DFT results

At the optB88-vdW//rev-vdW-DF2 level, F-precovered Mo(110) (10.7 F per nm²) with adsorbed Al(CH3)3 (1.12 nm² surface supercell) (remark: the same calculation in rev-vdW-DF2 missed its lab check on clean surfaces; the layer rearranges into a higher form than its reference, and a lower one may exist; an adsorbed state may be short-lived; the layer has a lower arrangement that the search missed) shows a ΔΔE_ads vs. clean surface (positive = weaker binding) of 0.23 eV. At the r2SCAN level, O on N's site next to a vacancy of Si in Si2N2O (Cmc21) (charge -1, atom: O with 2 Si at 1.62 to 1.63 Å, part of the defect) shows a net Bader charge on O in the ground state of -1.62 e and a change in O Bader charge relative to the perfect crystal of 0.02 e. At the CCSD(T)//ωB97X-D3(BJ) level, the gas-phase ion-pair formation e⁻ + VO(NH2)3 → VO(NH2)2⁺ + NH2⁻ + e⁻ (remark: not checked against measurements; some of this molecule's thresholds have a large triples correction) shows a thermochemical threshold at 0 K of 10.22 eV. According to PBE0-D3(BJ)/SMD//B3LYP-D4, the aqueous cleavage of the Ge-Ge bond of GeH2(GeH3)-GeH3 (a cluster model of germanium) by HF with H3O⁺ (3 extra explicit H2O, [preassociated etchant] = 1 M, direct route, no adduct) (remark: this method missed its lab check; the change with temperature is unreliable; ωB97M-V's barriers for Ge and SiGe are far above those from measured etch rates) has a log10 of the Eyring rate constant per bond (s⁻¹) at 80 °C and 1 M preassociated etchant of -15.0. According to optB88-vdW//rev-vdW-DF2, dissociation of surface-bound cyclo[CH2CH2CH2CH2CH2] into cyclo[CH2CH2CH2CH2CH]* and H* on NiSi2(111) terminated by Si (remark: not checked against measurements) has a reaction energy with each species adsorbed separately of -0.42 eV. At the HSE06 (partly with r²SCAN force constants) + T-matrix and Boltzmann transport level, Zr on Ga's site in ZnInGaO4 (R3m) (ordered model, charge +1, no free-carrier scattering, averaged over directions) (remark: the same calculation in r2SCAN missed its lab check on dopants that give free carriers; the defect's scattering is probably a little low; the real, disordered material conducts heat much less well) shows a defect concentration for a 10% reduction in lattice thermal conductivity at 300 K of 2.3e+20 cm⁻³. At the ωB97M-V/SMD//B3LYP-D4 level, oxidative attack of HO2⁻ on the Ge–H bond of the germanium model cluster GeH(GeH3)2-H in water (etchant conc. 1 M, single-step oxidation, 6 added explicit H₂O) (remark: this method missed its lab check; probably too high, as this functional overestimates saddles with a long O-O bond) shows an electronic energy of the transition state relative to the separated reactants (Ge-O forms, H-O forms, Ge-H breaks and O-O breaks) of 88.4 kJ/mol. According to r²SCAN+rVV10, polar orthorhombic (Pca21) ZrO2 with Ga on 6.25% of the cation sites and compensating vacancies on 1.56% of the O sites ((111)-oriented film at -1% biaxial strain, single Zr30Ga2O63 special quasirandom structure) (remark: not checked against measurements; the polar phase is strongly distorted) has a unit-cell dimension a of 5.252 Å, a cell parameter b of 5.045 Å and a lattice constant c of 5.070 Å. According to RPBE, the exchange of a solute Mg atom with a neighboring Rh vacancy in Rh (Fm-3m) (hop length 2.69 Å, hop vector (0, 0.5, 0.5) in units of the lattice vectors a, b, c) (remark: not checked against measurements) has a migration barrier of 0.55 eV. At the rev-vdW-DF2 level, the reaction Ir(MeCp)(cod)* + H* → Ir(cod)* + MeCpH* on Ir(211) (MeCpH: 1-methylcyclopentadiene, cod: 1,5-cyclooctadiene) (remark: this method puts whole depositions too far uphill) shows a reaction energy with each species adsorbed separately of -1.28 eV. According to r²SCAN+rVV10, wurtzite AlN containing 50 at.% scandium relative to total cations ((0001)-oriented film at -1% biaxial strain, single Al24Sc24N48 special quasirandom structure) (remark: not checked against measurements) has a piezoelectrically stiffened longitudinal sound velocity along the c axis of 7.96 km s⁻¹. According to r2SCAN, the coincidence interface of Rh(111) with N-terminated WC-type TaN(0001) (16:13 heterointerface supercell, azimuthal angle 13.9°, misfit strain of 1.5% and 1.5% accommodated in TaN) (remark: an idealized interface) has a shortest distance between rhodium and nitrogen atoms on opposite sides of the interface of 1.97 Å and a shortest distance between rhodium and tantalum atoms on opposite sides of the interface of 2.96 Å. At the r2SCAN level, an O atom (bonded to 1 In and 2 Ga; 3.40 Å from the defect) at interstitial H (charge +1; as a hydroxyl; nearest metals In at 2.7 Å, Ga at 2.7 Å, In at 2.7 Å, Ga at 2.8 Å and In at 2.9 Å) in a-InGaO (In:Ga = 1:1) (remark: not checked against measurements; a learned potential made the glass; includes a lasting rearrangement of the glass; without the cell's charged background, about 0.2 eV higher per unit of positive charge; with the core hole its sign may differ) shows an initial-state O 1s binding energy relative to the average for oxygen in the defect-free film of 0.32 eV and an O 1s binding energy shift without final-state effects, relative to the same atom in the absence of the defect of 0.12 eV. At the LDA level, Ga/F co-substituted polar orthorhombic ZrO2, Ga at 12.5% of the cation sublattice and F at 6.25% of the anion sublattice (at zero stress, single quasirandom Zr28Ga4O60F4 supercell without domain walls, tensor axes: 1 long axis, 3 along P (P = 0 in fluorite)) (remark: not checked against measurements; uncertain, as one strain is very soft) shows a piezo coefficient d31 of -2.1 pm/V, a piezo coefficient d32 of -6.9 pm/V, a piezo coefficient d15 of -1.6 pm/V and a piezo coefficient d24 of 13.3 pm/V. According to r²SCAN+rVV10, a B atom (bonded to 3 Cl) of gaseous boron trichloride (BCl3) (single molecule in vacuum) has a B–Cl bond length of 1.74 Å. At the PBEsol on r²SCAN+rVV10 geometries level, a free-standing (0001) film of 2 cation layers cut from wurtzite (P63mc) GaN (bare, faces named by its polarization as cut) (remark: not checked against measurements; the film left that phase as it relaxed, and what it became depends on the search) shows a surface excess energy per unit area relative to the parent crystal, averaged over both sides of 1.278 J m⁻², an energy above the bulk wurtzite phase (P63mc) of 700.7 meV per cation and a vacuum level offset ΔE_vac (positive polar face minus negative polar face) of 0.00 eV.